crystal  space group  method  result
Cl6Cs2Sb  I41/amd  a calculation of effective masses (r2SCAN on HSE06's structure, without spin-orbit coupling)  splitting between the spin-up and spin-down valence band maxima 0.00 eV; larger of the average electron and hole effective masses in r2SCAN 11.62 mₑ
Na6O5Sn  I4mm  a calculation of effective masses (r2SCAN on HSE06's structure, without spin-orbit coupling)  splitting between the spin-up and spin-down valence band maxima 0.00 eV
As4CuGaSi2  P-42c  a calculation of effective masses (r2SCAN on HSE06's structure, without spin-orbit coupling)  splitting between the spin-up and spin-down valence band maxima 0.00 eV; larger of the average electron and hole effective masses in r2SCAN 0.32 mₑ
Se6ThZr  Pm  a calculation of effective masses (r2SCAN on HSE06+D3's structure, without spin-orbit coupling)  splitting between the spin-up and spin-down valence band maxima 0.00 eV
ordered Sr0.5Ca0.5O  I41/amd  a calculation of effective masses (r2SCAN on HSE06's structure, without spin-orbit coupling)  splitting between the spin-up and spin-down valence band maxima 0.00 eV
O6SbTiY  P312  a calculation of effective masses (r2SCAN on HSE06's structure, without spin-orbit coupling)  splitting between the spin-up and spin-down valence band maxima 0.00 eV
LiZnBO3  C2/c  a calculation of effective masses (r2SCAN on HSE06's structure, without spin-orbit coupling)  splitting between the spin-up and spin-down valence band maxima 0.00 eV
M-yttrium orthoniobate  -  a calculation of effective masses (r2SCAN on HSE06's structure, without spin-orbit coupling)  splitting between the spin-up and spin-down valence band maxima 0.00 eV